First-principles data

[HSE06 on r²SCAN geometries] heavily nitrogen-doped 3C-SiC (F-43m, doping concentration 1.5×10²¹ cm⁻³, 3.12% C-site substitution), periodically repeated neutral dopants, lattice constants fixed at the undoped r2SCAN values, no SOC (remark: not checked against measurements): free-electron count per dopant = 1, calculated undoped host band gap = 2.223 eV
[r²SCAN ΔSCF on r²SCAN+rVV10 geometries] (0001) surface of α-quartz (SiO₂) with 9.7 geminal silanol groups per nm², N atom (in C12H31N4W; bonded to 2 C and W) of reacted W(NtBu)2(NMe2)2 (turned into C12H31N4W (with H from the slab, on O)), surface concentration Γ = 0.70 nm⁻² (remark: its lab check passed, but had no case like this; other products may be lower): N 1s core-level binding energy (CLBE, from the surface's pre-adsorption vacuum level, aligned to one measured peak) = 402.92 eV
[CCSD(T) with measured sublimation enthalpies and rev-vdW-DF2's formation energy of the solid] reaction IrCp(CO)2(g) + 3/2 Al(CH3)2Cl(g) → IrAl(s) + 1/2 AlCl3(g) + CpH(g) + 3/2 C2H2(g) + 2 CO(g) + 5/2 H2(g): reaction enthalpy ΔH at T = 298 K = 3.55 eV
[PBE0-D3(BJ)//ωB97X-D3(BJ)] gaseous MoH(CO)2, name: dicarbonylhydridomolybdenum (remark: not checked against measurements): vertical ionization potential = 7.89 eV, VEA = 1.24 eV